Computed values

[r2SCAN meta-GGA] amorphous InGaZnO4, In atom (bonded to 5 O and 1 H; to 6 O without the defect; 1.92 Å from the defect) at an O vacancy holding one H (charge +1; as H on metal; the missing O was bonded to 1 In, 1 Ga and 2 Zn; nearest metals Zn at 2.1 Å, Ga at 2.1 Å, In at 2.1 Å, Zn at 2.3 Å and Zn at 3.3 Å) (remark: such values missed their lab check, which had only other elements; a learned potential made the glass; the sign means little, as η is near 1): ¹¹⁵In C_Q = -128 MHz, asymmetry parameter η of the electric field gradient tensor = 0.92
[r2SCAN meta-GGA] amorphous In-Ga-Zn oxide (In:Ga:Zn = 5:1:6), In atom (bonded to 6 O; 3.87 Å from the defect) at interstitial H (charge -1; as H on metal; nearest metals Zn at 1.7 Å, Zn at 1.8 Å, In at 2.6 Å, In at 2.9 Å and Ga at 3.0 Å) (remark: such values missed their lab check, which had only other elements; a learned potential made the glass; usually not the lowest form at this charge): ¹¹⁵In C_Q = -214 MHz, asymmetry parameter η of the electric field gradient tensor = 0.57